DFT results

BaNiIO6 [P312] by r2SCAN shifted to the HSE06 gap → computed offset of the absorption onset above the band gap 0.14 eV, E_onset (direct absorption, α = 10/μm) 2.37 eV, direct absorption coefficient at 589 nm 0.00 per μm, ideal PCE at 0.5 μm absorber thickness (direct transitions only) 10.9 %
strontium cobalt silver germanide SrCoAgGe [P4/nmm] by DFT (r2SCAN) → dNN(Co–Ge) 2.34 Å, closest Ag–Ag contact distance 2.82 Å, dNN(Sr–Ge) 3.21 Å
RbKSn2As2 [P3m1] by r2SCAN+rVV10 → hole effective mass in the ab plane 1.5 m₀, hole mass parallel to the c-axis 0.16 m₀
Ba5Mg4Ag intermetallic [P4/mmm] by DFT (r2SCAN) → bulk modulus K 18 GPa
C22H16Cl2CuN8O8 [P-1] by r2SCAN+rVV10 → net spin moment 0.02 μB per atom
AgMgPO4 [P-1] by DFT (r2SCAN) → hole effective mass at 15° from [10−1] 2.6 m₀, hole effective mass at 14° from [1−11] 3.3 m₀, hole effective mass at 13° from the b axis 6.5 m₀
Hf3Pt5 intermetallic [P4/mmm] by DFT (r2SCAN) → Hf 5d electron count per atom (filled states) 2.9, occupied Hf 5d band centre relative to EF -3.21 eV, Pt 5d electron count per atom (filled states) 8.9, occupied Pt 5d band centre relative to EF -3.50 eV
LaAuOSe [Cmme] by DFT (r2SCAN) → electron density-of-states effective mass 1.6 m₀, conduction band effective density of states Nc at room temperature 5e+19 per cm³, energy separation to the next conduction band 0.64 eV, valence-band hole effective mass 0.38 m₀, density of states effective mass of holes 0.48 m₀, valence band effective density of states Nv at room temperature 8.3e+18 per cm³